First-principles data

Within DFT-LDA, FeSN (Pmn21) (remark: doubtful: it includes the strain energy of another functional's geometry) is found to have a FeN₂–FeS₂ mixing energy (Pnnm endmembers as reference) of 158.8 meV per atom.
Within DFT-LDA, monoclinic Fe₂S₃N (No. 6) (remark: doubtful: it includes the strain energy of another functional's geometry) is found to have a FeN₂–FeS₂ mixing energy (Pnnm endmembers as reference) of 227.8 meV per atom.